formula; symmetry; case; method; remark; result
near-interface oxygen vacancy in a-Al₂O₃/a-InGa₃Zn₂O₈; -; 2.6 Å into the amorphous InGa3Zn2O8 from interface 1, total charge 0, reaction: the O vacancy + H2 → 2 H on its cations; HISS; "one path at one site in one model; not checked against measurements"; "ETS − EIS 1.16 eV; ETS − EFS 1.47 eV; energy difference between final and initial states, E_f − Ei -0.31 eV"
H⁻ + Si(NH₂)⁺ ion-pair channel of gas-phase SiH(NH₂) under electron impact; -; -; B2GP-PLYP-D3(BJ)//ωB97X-D3(BJ); not checked against measurements; 0 K thermochemical limit for the reaction 9.39 eV
Rh(111) (clean surface); -; C atom (bonded to 3 H and Al) of intact adsorbed AlMe2Cl, coverage 1.01 × 10¹⁴ cm⁻²; r2SCAN ΔSCF on r2SCAN+rVV10 geometries; "not checked against measurements; partly dissociated, with a bond stretched by over 18%; at best metastable, as a reacted form is lower"; "ΔBE(C 1s) vs. C bonded to 3 H and Al in AlMe2Cl(g) (adsorbate-free surface work function added) -1.78 eV; initial-state part of the C 1s shift (relative to C bonded to 3 H and Al in gaseous AlMe2Cl, after adding the adsorbate-free surface's work function) 0.21 eV; final-state (screening) part of the C 1s shift (relative to C bonded to 3 H and Al in gaseous AlMe2Cl, after adding the adsorbate-free surface's work function) -1.99 eV"
gas-phase reaction IrCp(C2H4)2 + NH3 → Ir(NH2)(C2H4)2 + CpH; -; -; transition-state theory on CCSD(T)//PBE0-D3(BJ); "not checked against measurements; the saddle lies below the separated products; the barrier from the reactants' complex may be much higher"; "base-10 logarithm of the per-molecule reaction rate in s⁻¹ at 200 °C and p(co-reactant) = 100 Pa -15.9; base-10 logarithm of the per-molecule reaction rate in s⁻¹ at 300 °C and p(co-reactant) = 100 Pa -12.8; base-10 logarithm of the per-molecule reaction rate in s⁻¹ at 400 °C and p(co-reactant) = 100 Pa -10.7"
an isolated pair of neutral Li and Mo atoms; -; lowest electronic state found, the interaction energy over the bare nuclei's repulsion; scalar-relativistic r2SCAN; not checked against measurements; "interatomic screening function at 0.8 Å separation 0.0296; interatomic screening function at 0.9 Å separation 0.0214; interatomic screening function at 1 Å separation 0.0153; interatomic screening function at 1.1 Å separation 0.0111; interatomic screening function at 1.2 Å separation 0.00809; interatomic screening function at 1.3 Å separation 0.00612"
ZB ZnO containing 8.33% strontium (cation basis); -; cell and ions relaxed to zero stress, single Zn₄₄Sr₄O₄₈ SQS cell; r2SCAN+rVV10; not checked against measurements; energy relative to the wurtzite phase 20.4 meV per formula unit
two-atom system of uncharged As and In in free space; -; lowest state identified, spin-unrestricted SCF; scalar-relativistic CCSD(T); unlike r2SCAN's; "net number of unpaired electrons at 0.4 Å 2; net number of unpaired electrons at 2 Å 0.00"
Ru; Fm-3m; Ag on Ru's site at the intrinsic stacking fault on (111); r2SCAN (VASP); -; V_rel (far from the fault) 3.5 Å3
reaction NH2* + NH* → NH3* + N* on N/Ti-terminated TiN(100); -; -; rev-vdW-DF2; this method missed its lab check; activation barrier with respect to the separately adsorbed reactants 0.83 eV
hydroxylated anatase TiO2(001), with 4.7 terminal OH per nm²; -; "surface O atom (bonded to H and Ti, and to Hf of the adsorbate; donating an H bond to O; 0.1 Å below the adsorbate-free surface's top heavy atom) beside the adsorbed product of the step O-H* + HfCl4 → O-HfCl3* + HCl, coverage 0.78 per nm²"; r2SCAN ΔSCF on r2SCAN+rVV10 geometries; "its lab check passed, but had no case like this; the real surface's full reconstruction is left out; the product may have lower forms"; "O 1s XPS peak position on a binding-energy scale zeroed at the adsorbate-free surface's vacuum level and calibrated with one measured line 537.07 eV; oxygen 1s core-electron binding energy shift (ΔCEBE) from the same level in the substrate 1.42 eV; initial-state term of ΔEB(O 1s) relative to the substrate line 0.29 eV; screening component of the substrate-referenced oxygen 1s binding-energy shift 1.13 eV"
TiSi2; Fddd; C54 structure, axes b < a < c, in compression along [001], other stresses relaxed; r2SCAN; -; "effective elastic modulus of the slowest sound wave at a compressive strain of 10% 43.6 GPa; effective elastic modulus of the slowest sound wave at a compressive strain of 14% 11.3 GPa"
zinc blende GaP; -; Cu atom occupying a Ga lattice site (Cu_Ga), ground-state structure at each charge state q; HSE06; not checked against measurements; "lowest eigenvalue of the elastic dipole tensor in charge state 0 (positive for lattice expansion) -5.0 eV; second-largest principal component of the elastic dipole tensor for charge state 0 (positive if the defect expands the lattice) -4.2 eV; maximum eigenvalue of the elastic dipole tensor Pij for q = 0 (positive = expansive) 1.8 eV"